Calculated properties

Formula, Space group, System, Theory, Result
YAg3, Pmmn, ISPIN = 1, r2SCAN, calculated density 8.53 g/cm^3; cohesive energy 3.43 eV/atom; density of states at the Fermi level 0.406 per eV per atom
Ba3Co3Fe2O12, Ia-3d, -, r2SCAN+U, E_form -1.77 eV/atom
YScVO4, Pnma, -, r2SCAN+U, K0 173 GPa
MgNiAl5, P4mm, -, r2SCAN, calculated density 3.20 g/cm^3; ΔE vs. competing phases 115 meV/atom; cohesive energy 3.60 eV/atom; density of states at the Fermi level 0.30 per eV per atom
Ti6Ge, P6_3/m, -, r2SCAN, calculated energy gap 0.00 eV
CoRhBi, I-4m2, -, r2SCAN+rVV10, calculated density 11.12 g/cm^3; cohesive energy 4.10 eV/atom; density of states at the Fermi level 0.937 per eV per atom
ordered CdAl2Sn0.5Ge0.5As4, P-42m, -, r2SCAN+rVV10, average volume per atom 24.4 Å³ per atom
Rb3Y2(AsO4)3, C2/c, -, DD-RSH-CAM with spin-orbit coupling, calculated DD-RSH-CAM Eg(min. direct) − Eg(fundamental) 0.00 eV
KZnC13NF4, P1, no spin, r2SCAN+rVV10, K0 85 GPa
Y2BC2H, Pnma, -, HSE06, calculated Eg^dir 0.91 eV
alpha-LiFePO4, -, -, HSE06, volume change upon lithium uptake relative to the lithium-free structure 4.2 %; V_avg for 100% Li extraction 3.19 V; average binding energy per Li atom 3.19 eV; calculated band gap after complete Li removal 3.90 eV; energy above the convex hull of competing phases for the host emptied of all lithium 30 meV/atom; theoretical gravimetric energy density (Li-ion cathode) 542 Wh/kg
MnCuZnP2, Immm, -, r2SCAN+rVV10, calculated density 6.16 g/cm^3; ΔE vs. competing phases 279 meV/atom; cohesive energy 3.35 eV/atom; density of states at the Fermi level 0.30 per eV per atom
Ta2SiO7, P2_1, -, r2SCAN+rVV10, total magnetic moment per atom 0.00 μB per atom
BaMn2Te2S, Pmmn, -, r2SCAN+rVV10, calculated energy gap 2.18 eV
AgRuTaO5, Imma, -, r2SCAN, calculated energy gap 0.43 eV
Fe9In3O16, P1, -, r2SCAN+U, average volume per atom 11.6 Å³ per atom